r2SCAN meta-GGA run on Mn at the Σ9 (114)[1-10] symmetric tilt grain boundary in bcc Mo, one solute atom per 0.84 nm² (remark: not checked against measurements) finished: segregation energy to the free surface, referenced to a substitutional solute in bulk Mo, without solute migration to another surface site after cleavage (negative favours segregation) = -1.09 eV
r2SCAN meta-GGA run on Si at the coincidence interface of Mo(110) with Si-terminated 3C-SiC(111), solute coverage 1 atom per 0.84 nm², 6:5 coincidence cell, 19.5° rotation, SiC strained 2.3% and 0.2% (remark: not checked against measurements; an idealized interface, with no sites tried inside the SiC) finished: ΔE_seg (free surface) for a solute moving from a bulk Mo substitutional site onto the Mo fracture surface, negative if bound = -1.55 eV
r2SCAN meta-GGA run on niobium at the coincidence-lattice interface between the (001) faces of Mo and TiN, solute coverage 1 atom per 0.79 nm², 8:9 coincidence cell, 45° rotation, TiN strained -0.7% and -0.7% (remark: not checked against measurements; an idealized interface, with no sites tried inside the TiN; may not be fully relaxed) finished: free-surface segregation energy, solute on the TiN fracture surface, referenced to a substitutional site in bulk molybdenum (negative if bound) = 3.98 eV
r2SCAN meta-GGA run on sulfur at the Mo(110)//bcc Ta(110) coincidence interphase boundary, one solute atom per 0.63 nm², with Ta strained 1.1% and 1.1% to fit a 9:8 surface-cell match at 19.5° rotation (remark: not checked against measurements; an idealized interface, with no sites tried inside the Ta; an atom of the conductor has entered the other material) finished: surface segregation energy of the solute at the Ta fracture surface relative to a substitutional site in bulk Mo (negative = favorable) = -6.28 eV
r2SCAN meta-GGA run on Ru at the Mo(110)/α-quartz SiO2(0001) coincidence interface with O-terminated SiO2, solute coverage 1 atom per 1.19 nm², 17:6 coincidence cell, 4.7° rotation, SiO2 strained -0.9% and -4.3% (remark: not checked against measurements; an idealized interface, with no sites tried inside the SiO2; the partner has distorted; the conductor would break within itself first; the fracture surfaces are metastable; the bare oxygen-rich face may have a lower form) finished: ΔE_seg (free surface) for a solute moving from a bulk Mo substitutional site onto the Mo fracture surface, negative if bound = -2.12 eV
r2SCAN meta-GGA run on Cu segregant at the Al-terminated Mo(110)/α-Al2O3(0001) coincidence interface, solute coverage 1 atom per 0.77 nm², 11:4 coincidence cell, 7.1° rotation, Al2O3 strained 2.4% and -3.9% (remark: not checked against measurements; an idealized interface, with no sites tried inside the Al2O3; the cell's two interfaces act on each other across the thin layer) finished: ΔE_seg (free surface) for a solute moving from a bulk Mo substitutional site onto the Mo fracture surface, negative if bound = -1.57 eV
r2SCAN meta-GGA run on Ta at the Mo/TaN coincidence phase boundary, (110) plane of Mo against the N-terminated (0001) plane of WC-type TaN, solute coverage 1 atom per 1.05 nm², 15:14 coincidence cell, 0.4° rotation, TaN strained 1.4% and -0.7% (remark: not checked against measurements; an idealized interface, with no sites tried inside the TaN; the fracture surfaces are metastable) finished: ΔE_seg (free surface) for a solute moving from a bulk Mo substitutional site onto the Mo fracture surface, negative if bound = -0.07 eV
r2SCAN meta-GGA run on P at the coincidence boundary between Mo (110) and Ru (0001), one solute atom per 1.05 nm², with Ru strained 3% and 0.9% to fit a 15:16 surface-cell match at 24.7° rotation (remark: not checked against measurements; an idealized interface, with no sites tried inside the Ru) finished: ΔE_seg (free surface) for a solute moving from a bulk Mo substitutional site onto the Mo fracture surface, negative if bound = -2.47 eV
r2SCAN meta-GGA run on Cl at the coincidence boundary between Mo (110) and Ti (0001), one solute atom per 1.05 nm², with Ti strained 1.4% and -0.6% to fit a 15:14 surface-cell match at 0.4° rotation (remark: not checked against measurements; an idealized interface, with no sites tried inside the Ti; the partner has distorted; a lower, rearranged form isn't counted; the host has moments that may be an artifact) finished: ΔE_seg (free surface) for a solute moving from a bulk Mo substitutional site onto the Mo fracture surface, negative if bound = -6.29 eV